Computed values

compound & symmetry & method & result \\
\hline
PdCu2Zn4 & I4/mmm & r2SCAN & n(Pd 4d) per atom summed over filled states 9.6; barycentre of the filled part of the Pd 4d band referenced to the Fermi energy -3.73 eV; n(Cu 3d) per atom summed over filled states 9.8; barycentre of the filled part of the Cu 3d band referenced to the Fermi energy -3.48 eV; n(Zn 3d) per atom summed over filled states 10; barycentre of the filled part of the Zn 3d band referenced to the Fermi energy -7.66 eV \\
AgAuIn2O4 & P-6m2 & r2SCAN & n(Ag 4d) per atom summed over filled states 9.7; barycentre of the filled part of the Ag 4d band referenced to the Fermi energy -3.74 eV; n(Au 5d) per atom summed over filled states 9.5; barycentre of the filled part of the Au 5d band referenced to the Fermi energy -2.62 eV; n(In 5s) per atom summed over filled states 0.5; barycentre of the filled part of the In 5s band referenced to the Fermi energy -6.59 eV \\
Rb2AgRuBr6 & C2/m & r²SCAN+rVV10 & n(Br 4p) per atom summed over filled states 5.5; barycentre of the filled part of the Br 4p band referenced to the valence band edge E_v -2.88 eV \\
Dy2Mn3Si5 & P4/mnc & r2SCAN & n(Dy 5d) per atom summed over filled states 2.5; barycentre of the filled part of the Dy 5d band referenced to the Fermi energy -3.13 eV; n(Mn 3d) per atom summed over filled states 5.9; barycentre of the filled part of the Mn 3d band referenced to the Fermi energy -2.39 eV; n(Si 3p) per atom summed over filled states 2.9; barycentre of the filled part of the Si 3p band referenced to the Fermi energy -3.96 eV \\
PbTbCuSe3 & Pnma & r2SCAN & n(Se 4p) per atom summed over filled states 4.7; barycentre of the filled part of the Se 4p band referenced to the valence band edge E_v -2.73 eV \\
Ba3U2PuO9 & C2/m & r²SCAN+U & n(Pu 6d) per atom summed over filled states 1.3; barycentre of the filled part of the Pu 6d band referenced to the valence band edge E_v -5.55 eV; n(Pu 5f) per atom summed over filled states 5.3; barycentre of the filled part of the Pu 5f band referenced to the valence band edge E_v -1.30 eV; n(O 2p) per atom summed over filled states 4.8; barycentre of the filled part of the O 2p band referenced to the valence band edge E_v -5.03 eV \\
RbNaSnF6 & Pbcn & r2SCAN & n(F 2p) per atom summed over filled states 5.7; barycentre of the filled part of the F 2p band referenced to the valence band edge E_v -1.00 eV \\
La8P3Te4S & R-3m & r²SCAN+rVV10 & n(La 5d) per atom summed over filled states 2.1; n(La 4f) per atom summed over filled states 0.2; barycentre of the filled part of the La 4f band referenced to the Fermi energy -2.30 eV; n(P 3p) per atom summed over filled states 3.7; barycentre of the filled part of the P 3p band referenced to the Fermi energy -2.69 eV; n(Te 5s) per atom summed over filled states 1.6 \\
népouite (1:1 nickel phyllosilicate) & P31m & r²SCAN+U+rVV10 & n(Ni 3d) per atom summed over filled states 8.2; barycentre of the filled part of the Ni 3d band referenced to the valence band edge E_v -2.45 eV; n(H 1s) per atom summed over filled states 0.3; barycentre of the filled part of the H 1s band referenced to the valence band edge E_v -6.88 eV; n(Si 3p) per atom summed over filled states 0.9; barycentre of the filled part of the Si 3p band referenced to the valence band edge E_v -6.69 eV \\
Ce3NiPt2In3 & P-62m & r2SCAN & n(Pt 5d) per atom summed over filled states 8.9; barycentre of the filled part of the Pt 5d band referenced to the Fermi energy -3.44 eV; n(In 5s) per atom summed over filled states 1.2; barycentre of the filled part of the In 5s band referenced to the Fermi energy -5.60 eV; n(In 5p) per atom summed over filled states 2.1; barycentre of the filled part of the In 5p band referenced to the Fermi energy -2.36 eV \\
HfRh3Ga2 & P-3m1 & r2SCAN & n(Hf 5d) per atom summed over filled states 2.8; barycentre of the filled part of the Hf 5d band referenced to the Fermi energy -3.83 eV; n(Rh 4d) per atom summed over filled states 8.4; barycentre of the filled part of the Rh 4d band referenced to the Fermi energy -3.37 eV; n(Ga 4s) per atom summed over filled states 1.0; barycentre of the filled part of the Ga 4s band referenced to the Fermi energy -8.06 eV \\
Sr2RuGaN & P4/mmm & r2SCAN & n(N 2p) per atom summed over filled states 4.2; barycentre of the filled part of the N 2p band referenced to the Fermi energy -4.26 eV \\